compound & space group & system & functional & remark & result \\
\hline
ligand substitution [Hf(OH)$_{2}$(H$_{2}$O)$_{6}$]²⁺ + C$_{2}$H$_{5}$NO$_{2}$ ⇄ [Hf(C$_{2}$H$_{5}$NO$_{2}$)(OH)$_{2}$(H$_{2}$O)$_{3}$]²⁺ + 3 H$_{2}$O in aqueous medium & - & ligand, in any protonation state: glycinate & PBE0-D3(BJ)/SMD//B3LYP-D4 with no outer waters & not checked against measurements, and ωB97M-V/SMD's mean absolute error on binding constants is 8.1 log units & decadic logarithm of K$_{eq}$ at 25 °C 9.2 \\
HfO$_{2}$ & Pca2$_{1}$ & Si on the Hf site (Si$_{Hf}$), charge -1, spin 1/2, about C1 symmetry, nucleus: Si with 3 O at 1.68 to 1.71 Å, part of the defect and with the most spin & r²SCAN on HSE06 geometries & the electron may be partly the host's own & Voronoi atomic spin population ρ 0.600 electrons \\
Si–Sn oxidation by HO$_{2}$⁻(aq) in SiGeSn modeled as the SiF$_{3}$-SnH$_{3}$ cluster & - & 3 further explicit waters, etchant at 1 mol/L, multistep oxidation & ωB97M-V/C-PCM//B3LYP-D4 & this method missed its lab check; B3LYP-D4 and ωB97M-V disagree, so the saddle may be misplaced & ΔG‡ at 25 °C (maximum rise in G from the reactants or any prior on- or off-path minimum) 49.6 kJ mol⁻¹; log10 of the Eyring rate constant per bond (s⁻¹) at 25 °C and 1 M etchant 4.1 \\
(Mg, Si)-codoped w-AlN with Mg on 16.7% and Si on 16.7% of cation sites & - & (0001) film at -2% biaxial strain, one quasi-random Al32Mg8Si8N48 cell & DFT (LDA) & the same calculation in r2SCAN+rVV10 missed its lab check & ion-clamped dielectric constant perpendicular to c 4.47; out-of-plane optical dielectric constant (parallel to c) 4.74 \\
RhSi & P2$_{1}$/c & r2SCAN structure, axes a < b < c & r²SCAN + spin-orbit coupling + Boltzmann transport with a constant mean free path & the same calculation in r2SCAN missed its lab check & ordinary ⟨R$_{H}$⟩ (295 K, B → 0, orientation average) 9.01 ×10⁻¹⁰ m³/C \\
surface reaction NH$_{3}$_ads + I_ads → NH$_{2}$_ads + HI_ads on Si-terminated tetragonal MoSi$_{2}$(112) & - & - & RPBE//rev-vdW-DF2 & not checked against measurements & Δ$_{r}$E for separately adsorbed species 1.24 eV \\
the gas-phase dissociative electron attachment e⁻ + SiCl2(OH)2 → SiCl(OH)2 + Cl⁻ & - & - & PBE0-D3(BJ)//ωB97X-D3(BJ) & not checked against measurements & thermochemical threshold at 0 K 1.29 eV \\
SiGe:Pb (F-43m, [Pb] = 1.5×10²¹ cm⁻³, 6.25% of the Si sublattice) & - & ordered alloy, periodic array of neutral dopants, at the undoped r2SCAN lattice, no spin-orbit coupling & LAK on r²SCAN geometries & not checked against measurements & calculated forbidden energy gap of the dopant-free host 1.112 eV; calculated E$_{g}$ between filled and empty bands (doped supercell, sampled k-points) 0.978 eV \\